Calculated properties

Q: What does GGA-PBEsol give for tetragonal La-Ac compound LaAc in #123 (remark: doubtful: the cell and its end members may not have kept one structure)?
A: The mixing enthalpy (reference states: Ac and La, both in space group Fm-3m) is 8.360 meV/atom.